r2SCAN+rVV10 predicts that an I atom (bonded to Hf; one of 4 alike) of intact adsorbed HfI4 on 4H-SiC(0001):OH (all top Si atoms singly terminated) (coverage = 1.02/nm2) (remark: an idealized termination) has an I–Hf bond length of 2.79 angstrom and a z coordinate relative to the highest non-hydrogen atom of the slab without adsorbate of 3.0 angstrom.
r2SCAN+rVV10 gives an I atom (bonded to Hf, and to 2 Ru of the surface; one of 2 alike) of intact adsorbed HfI4 on clean RuAl(110) slab (coverage = 1.00/nm2) (remark: partly dissociated, with a bond stretched by over 18%) an I–Hf bond length of 2.96 angstrom, a d_min(I_ads–Ru_surf) of 2.86 angstrom, a maximum I–Ru bond distance to the substrate of 2.92 angstrom and a z coordinate relative to the highest non-hydrogen atom of the slab without adsorbate of 2.6 angstrom.